First-principles data

Compound, Space group, Case, Functional, Remark, Result
Li2Nb2Se3S, No. 156, -, DFT (PBEsol), -, V/N 17 Å^3/atom
TaNb3C2As2, No. 156, -, r2SCAN+SOC, -, V/N 14 Å^3/atom
intermetallic Mg2AuIn, No. 123, -, PET-OMAD-S (machine-learned potential), -, formation enthalpy -0.3 eV per atom
Ca6Se3TeS2, C2/m, -, HSE06 hybrid DFT, -, formation enthalpy -2.2 eV per atom
Cu3TaSe2Te2, Cmm2, -, DFT (PBEsol), -, GH 24.38 GPa; E_VRH 60.35 GPa; Hill-averaged Poisson ratio 0.238; polycrystalline longitudinal sound velocity 3.205 km/s; polycrystalline transverse sound velocity 1.880 km/s
Mn, No. 166, under 10 GPa pressure, r2SCAN-L, -, electronic density of states near the Fermi level (within about 0.2 eV) 1.369 states/eV per atom; mean magnitude of the group velocity on the Fermi surface 2.897 10⁵ m/s
lanthanum iron aluminum oxide (La2FeAlO6), No. 87, -, HISS, not the ground state; without LO-TO splitting, top zone-centre optical mode 780 1/cm
lanthanum cobalt boride (LaCo2B2), No. 139, "-3% biaxial strain parallel to (001), zero out-of-plane strain", DFT (PBEsol), without LO-TO splitting, top zone-centre optical mode 656 1/cm
MoIr3, P63/mmc, -1.2% biaxial strain in the (11-20) plane, r2SCAN meta-GGA, -, εzz (z normal to the (11-20) plane) 0.859 %
Au2CuSbSe4, I-42m, -, PET-MAD-S 1.6 (machine-learned potential), -, GH 8.88 GPa; E_VRH 25.43 GPa; elastic tensor component C11 68.79 GPa; elastic tensor component C12 55.15 GPa; elastic tensor component C13 59.38 GPa; elastic tensor component C33 74.53 GPa
hafnium tin oxide (Hf2Sn2O), No. 123, -, MACE-MPA-0 (machine-learned potential), -, elastic tensor component C44 31.68 GPa; Hill-averaged Poisson ratio 0.346; polycrystalline longitudinal sound velocity 3.823 km/s; polycrystalline transverse sound velocity 1.855 km/s; Debye temperature derived from elastic moduli 227.8 K
Bi2Ge2O7, No. 12, -, MACE-MPA-0 (machine-learned potential), -, formation enthalpy -1.7 eV per atom
PbSnSSe, P2/m, +1.6% biaxial strain in the (010) plane, DFT (PBEsol), -, total energy per atom referenced to zero strain 4.293 meV per atom; mean in-plane stress σ∥ (positive = tensile) 1.593 GPa
Hf3W3Ge2Si, P-62m, -, DFT (PBEsol), -, lowest zone-centre optic mode frequency (negative when imaginary) 89.48 1/cm
cadmium zinc oxide (CdZn3O4), No. 160, -, r2SCAN meta-GGA, -, formation enthalpy -1.5 eV per atom
rubidium cadmium arsenide (RbCdAs), No. 129, at the lattice parameters of KCdAs, r2SCAN meta-GGA, -, average distance from each atom to its closest neighbor 3.010 Å; mean distance d_avg of the 9 nearest atoms from the Rb site 3.540 Å